r²SCAN gives a lithium interstitial defect (Liᵢ) in tetragonal rutile stannic oxide (q = +1) a smallest eigenvalue of the on-site force-constant matrix of Li of 3.5 eV/Å², a Li self-force constant in the principal direction of intermediate stiffness of 11.9 eV/Å² and a maximum principal value of the onsite force-constant tensor Φii of the lithium atom of 11.9 eV/Å².